We ran G0W0@HSE06 on perovskite KCoF3 [Pm-3m, no. 221] (start: HSE06) and found that its E_g (G0W0/HSE06) is 7.62 eV, its smallest direct QP gap between same-spin bands from one-shot GW on HSE06 is 7.67 eV, its energy separation between spin-up and spin-down conduction band minima from one-shot GW on HSE06 is 0.00 eV and its valence band edge spin splitting (HSE06+G0W0) is 0.00 eV. We ran DFT (r2SCAN) on Si3N4 [P-43m, no. 215] and found that its E_f is -1.0 eV/atom. As measured, Si3N4 (phase not stated) has a formation enthalpy of -787.8 kJ/mol (298.15 K). We ran r2SCAN linear response, Monte Carlo on CaReO3 [Pnma] (transition: Néel) and found that its antiferromagnetic ordering temperature T_N from linear-response exchange parameters is 805 K. We ran DFT-PBE on the gallium zirconium fluoride Ga2ZrF6 [Pnnm, no. 58] and found that its cell volume per atom is 25 Å³/atom. We ran the learned potential PET-MAD, at its own relaxed structure and not DFT's on the copper magnesium scandium sulfide CuMgSc2S4 [P2/m, no. 10] and found that its volume V from ML-potential-only geometry optimization is 17.38 Å³/atom, its E_form (relaxed and evaluated with an ML potential) is -1.633 eV/atom and its E_hull (ML potential only, no DFT relaxation) is 175 meV per atom. When RbCuCrF6 [C2] is calculated with r2SCAN+U, the magnetic moment is 0.0 μB/atom. When Rb2SeF6 [Fm-3m, no. 225] is calculated with hybrid DFT (HSE06), the computed E_gap is 5.7 eV. We ran r2SCAN+rVV10 on the cesium silver sulfide CsAgS3 [C2/c, no. 15] and found that its cell volume per atom is 27 Å³/atom.